When B2 YCd (DFT-r2SCAN optimised crystal structure) is calculated with r2SCAN + spin-orbit coupling + Boltzmann transport with a constant mean free path (remark: the same calculation in r2SCAN missed its lab check), the ordinary Hall effect (OHE) coefficient at 295 K (weak field, negative for electrons) is 1.49 ×10⁻¹⁰ m³/C.